DFT results

1. an extra W atom in organosilicate glass (SiCOH) with one methyl group to each Si, charge +2, Fermi level at mid-gap, mean over cells' lowest sites: r2SCAN+rVV10 on r2SCAN geometries (remark: not checked against measurements; the glass is a bond-switching model) solution energy with bulk tungsten as the reference state 7.51 eV, solution energy relative to a free W atom -0.84 eV
2. a shorted capacitor of wurtzite Al0.67Sc0.33N (0001) on Pt(111) and under Hf-ended HfN(111), 8 cation planes thick, ordered alloy with zigzag chains of the rarer cation, fcc Pt and rock-salt HfN strained to fit the film, abrupt single-domain model, polarized toward the top interface: PBEsol with a finer k-mesh on r2SCAN+rVV10 geometries (remark: the same calculation in HSE06 missed its lab check; a band edge may be pinned at the Fermi level) electron SBH at the interface on the tail side of the polarization vector 1.35 eV, electron SBH at the interface on the head side of the polarization vector 0.20 eV, hole Schottky barrier height with polarization pointing away from the interface 1.14 eV, p-type Schottky barrier with polarisation pointing towards the interface 2.29 eV
3. cubic Y2O3 (Ia-3), Y vacancy defect neighboring a N atom occupying an O lattice site, charge +1, spin 1/2, on the Y site with 6 O at a mean 2.28 Å, about C1 symmetry, nucleus: Y with 6 O at 2.22 to 2.43 Å, 3.62 Å from the atom with the most spin: HSE06 atomic spin population (Voronoi partitioning) 0.002 electrons, d-orbital spin population in the atom's PAW sphere 0.002 electrons, f-orbital spin population in the atom's PAW sphere 0.001 electrons
4. aminated m-HfO2(001) carrying 3.8 μ2-NH2 and 3.8 μ2-OH per nm², band of the bend of OH bonded to two Hf (the lower in wavenumber of 2 such; 3 modes per cell) at the reacting site before the step N-H* + HfCl4 → N-HfCl3* + HCl, 1.1 nm² cell: r2SCAN+rVV10 (remark: such values missed their lab check in r2SCAN+rVV10) harmonic wave number of the lowest-energy mode in the band 844 cm⁻¹, harmonic wavenumber of the highest mode in the band 848 cm⁻¹
5. zinc-blende GaAs, Ga vacancy defect neighboring As on the Ga site, charge 0, spin 1/2, about C1 symmetry, nucleus: As with 4 Ga at 2.45 to 2.47 Å, 4.05 Å from the atom with the most spin: PBEsol on HSE06 geometries (remark: probably depends on the cell's size; rough, as it's sensitive to the k-mesh) ⁷⁵As nuclear quadrupole coupling constant 7.17 MHz
6. initially bare Mo(100), then modified (added F: 2.5 per nm²), recoil ejection of MoF from the surface, kick along the outward normal to the group MoF as a whole with ligands that it shared with its neighbours, which has 9 Mo-Mo and 1 F-Mo bonds to the surface and whose Mo lies 1.67 Å below the highest atom, 0.79 nm² cell at 0 K, one trajectory after a recoil of 7.908 eV: r2SCAN molecular dynamics maximum restoring force on MoF 3.95 eV/Å, Δz of MoF at F_max 0.63 Å, ejection angle from the surface normal as the MoF clears the surface 36 deg, in-plane COM kinetic energy of the outgoing MoF as it escapes the surface 0.21 eV, internal kinetic energy of MoF at the moment of escape 0.20 eV, kinetic energy in the slab upon escape of the MoF species 0.37 eV
7. amorphous Ga-Zn oxide (Ga:Zn = 1:1), O atom (of a hydroxyl; neighbours Zn at 2.05 Å (which has 4 O), Ga at 2.08 Å (5 O), Zn at 2.15 Å (4 O); H at 0.978 Å; 0.98 Å from the defect) at interstitial H (charge +1; as a hydroxyl; nearest metals Zn at 2.4 Å, Ga at 2.4 Å, Zn at 2.4 Å, Ga at 2.6 Å and Zn at 3.0 Å): r2SCAN ΔSCF (remark: a learned potential made the glass; without the cell's charged background, about 0.2 eV higher per unit of positive charge) O 1s core-level shift (CLS) from the mean O binding energy in the pristine film 1.57 eV
8. interstitial Au in amorphous Ni55W45, relaxed from the largest voids, mean over sites: PBEsol on r2SCAN geometries (remark: the same calculation in r2SCAN missed its lab check; a learned potential made the glass; other atoms move most in some hops; single hops understate the barrier to diffusion) minimum migration energy for one hop 2.18 eV
9. α-cristobalite SiO2(101) surface with 4.9 single silanol groups per nm², band of the Ge-O stretch of O bonded to Ge and Hf (mixed with the Hf-O stretch of O bonded to Ge and Hf; one mode per cell) at the reacting site after the step Ge-O-H* + HfCl4 → Ge-O-HfCl3* + HCl (earlier: GeCl4 binds at O-H and loses Cl as HCl, then H2O replaces the grafted group's Cl with OH, releasing HCl (three times)), 1.6 nm² cell: rev-vdW-DF2 (remark: such values missed their lab check in r2SCAN+rVV10; the product may have lower forms) ν̃_harm 812 cm⁻¹
10. Ta on Ru's site in amorphous Ru80P20, mean over sites: PBEsol on r2SCAN geometries (remark: not checked against measurements; a learned potential made the glass) site-substitution energy against elemental bulk Ta and Ru -1.27 eV
11. the aqueous cleavage of the Ge-Ge bond of GeH2(GeH3)-GeH3 (a cluster model of germanium) by OH⁻, 1 further explicit water, etchant at 1 mol/L, direct path with no adduct: LC-ωPBE-D3(BJ)/SMD//B3LYP-D4 (remark: this method missed its lab check; no saddle was found, so a constrained structure stands in for it; with so few waters the separated reactants lie too high, so the etchant seems too reactive) Gibbs free energy change from the isolated reactants to the first transition state, where the germanium–oxygen bond forms and the germanium–germanium bond breaks, at 25 °C 81.0 kJ/mol
12. NH2* + O* -> NH* + OH* on Al/Cu-terminated θ CuAl2 (101): r2SCAN+rVV10//rev-vdW-DF2 (remark: not checked against measurements) reaction energy with each species adsorbed separately 0.83 eV
13. a-InZnO (In:Zn = 2:1), In atom (bonded to 6 O at 2.05 to 2.52 Å), defect-free, quenched sample 5: LAK on r2SCAN geometries (remark: such values missed their lab check, which had only other elements; a learned potential made the glass) ¹¹⁵In nuclear quadrupole coupling constant (C_Q) -185 MHz
14. bare β-Ga2O3(010), Hf atom (bonded to 4 N, and to 2 O of the surface) of intact adsorbed Hf(NMe2)4, coverage 0.73 per nm²: r2SCAN ΔSCF on r2SCAN+rVV10 geometries (remark: its lab check passed, but had no case like this; the surface is metastable, as it has a lower form; partly dissociated, with a bond stretched by over 18%; its calibration, in a metal, may not carry over; a bond of the surface opens; less sure for a transition metal in a compound) Hf 4f7/2 binding energy (referenced to the vacuum level of the adsorbate-free surface, calibrated to one measured line) 22.31 eV
15. cubic Sc2O3 (Ia-3), interstitial Ge atom, in the lowest form on its migration path: r2SCAN (remark: an unsure charge correction; not checked against measurements) defect relaxation volume in charge state +4 at EF = E_VBM 12.6 Å3, defect relaxation volume in charge state +4 at EF = E_CBM 17.9 Å3
16. aniline adsorbed on bare rutile GeO2(110), coverage 0.93 per nm², intact: rev-vdW-DF2//r2SCAN+rVV10 (remark: depends on the slab's thickness) adsorption energy E_ads (negative = exothermic) -1.94 eV
17. bare NiAl(110) surface, ordered monolayer of the phosphonic acid C6H2F5O3P (R-PO(OH)2 → RPO3H* + ½ H2, R = pentafluorophenyl), 2.89 molecules per nm², 1 per cell: r2SCAN+rVV10 on rev-vdW-DF2 geometries (remark: not checked against measurements) energy of reaction per attached molecule starting from the unfunctionalised substrate and the gas (negative if downhill) -2.57 eV, Φ_bare 4.88 eV
18. BeO (P63mc), wurtzite structure, in tension along [0001], other stresses relaxed: r2SCAN minimum eigenvalue of the acoustic tensor at 8.8% tensile strain 98.1 GPa
19. substrate-free Hf0.5Zr0.5O2 film 6 cation layers thick, cut parallel to the (001) plane of the antipolar Pbca crystal, indexed on a 10.0 × 5.2 × 5.1 Å cell, Hf and Zr in alternate planes, bare, doped with 2 Gd for Hf and 1 O vacancy per 53 Å² cell, dopants in the second cation layer: PBEsol on r2SCAN+rVV10 geometries (remark: the same calculation in r2SCAN+rVV10 missed its lab check; includes a lasting rearrangement of the host; the doped film is only metastable with the dopants in the middle; includes a rearrangement of a face with the dopants in the middle) energy change on dopant segregation from the film center (negative if energetically preferred) -0.648 eV per Gd
20. Li at the Σ3 (111)[1-10] symmetric tilt grain boundary in fcc Cu, one solute atom per 0.66 nm²: RPBE (remark: the same calculation in r2SCAN missed its lab check) lowest segregation energy, referenced to a substitutional site in bulk Cu (negative values favour segregation) -0.01 eV
21. a shorted capacitor of polar (Pca21) Hf0.5Zr0.5O2 (001) between W(110) electrodes, 8 cation planes thick, ordered alloy, bcc W strained to fit the film, abrupt single-domain model, polarization counted from cubic fluorite, polarized from bottom to top, with one added H atom between cation planes 7 and 8 from the bottom, one per 79 Å², neutral cell: RPBE on r2SCAN+rVV10 geometries (remark: not checked against measurements) hydrogen insertion energy referenced to H2 at 0 K, uncorrected 0.97 eV
22. amorphous Ga-Zn oxide (Ga:Zn = 5:1), O atom (bonded to 2 Ga and 1 Zn; 2.73 Å from the defect) at an O vacancy holding two H (charge +2; as one H on metal and a hydroxyl; the missing O was bonded to 3 Ga; nearest metals Ga at 1.8 Å, Ga at 1.8 Å, Ga at 2.5 Å, Ga at 3.3 Å and Ga at 3.4 Å): r2SCAN (remark: not checked against measurements; a learned potential made the glass; without the cell's charged background, about 0.2 eV higher per unit of positive charge; with the core hole its sign may differ) initial-state chemical shift of the O 1s binding energy from its mean in the defect-free film 0.62 eV, defect-induced initial-state shift in the O 1s binding energy of the same atom 0.42 eV
23. wurtzite GaN (P63mc), native N interstitial neighboring an Al atom occupying a Ga lattice site, charge +1, Cs symmetry, local vibrational mode: the 3rd highest of 6: RPBE at r2SCAN's lattice (remark: may lie within the host's longitudinal optical band) ν_harm 753 cm⁻¹
24. amorphous Al2O3 bearing 7.2 OH groups per square nanometer, intact adsorbed EtNH2, coverage 0.90 per nm²: r2SCAN on r2SCAN+rVV10 geometries (remark: one small patch, and a learned potential made the glass; the surface is metastable, as it has a lower form) vacuum level with the adsorbate relative to that of the adsorbate-free surface -0.78 eV